{"compound": "rubidium plutonium fluoride (Rb3PuF6)", "space_group": "P21/c", "method": "r2SCAN+U", "nearest neighbours (Pu–F) [Å]": 2.28, "nearest neighbours (Rb–F) [Å]": 2.73}